Compound, Symmetry, Case, Theory, Calculated bandgap [eV], experiment
SC16 GaAs, Pa-3, "+2% uniaxial strain along [110], other dimensions held", HISS, 0.24, "unstrained GaAs (sphalerite, F-43m): band gap 1.42 eV (298 K)"